Within SevenNet-l3i5 (machine-learned potential), tetragonal Br6Cs2GeHg (P4/mmm) (-3% biaxial strain in (001), no Poisson relaxation) is found to have an E_strain of 12.50 meV per atom and a direction-averaged in-plane stress σip (positive for tension) of -1.997 GPa. NaO4I (I41/a) (+2.4% uniaxial strain along [110], other dimensions held) was studied in LDA, where its average nearest-neighbor distance ⟨dNN⟩ equals 1.891 angstrom, its shortest I–X distance (X in the first shell) equals 1.782 angstrom and its first-shell I bond distance (max.) equals 1.785 angstrom. Within SevenNet-0 (machine-learned potential), rhombohedral C7Hf6Ta (R-3m) is found to have a frequency of the lowest Γ-point optical mode (negative values denote imaginary frequencies) of 58.91 cm⁻¹. Within HSE03, orthorhombic O4SiTi (Cmmm) is found to have a calculated electronic band gap of 2.4 eV.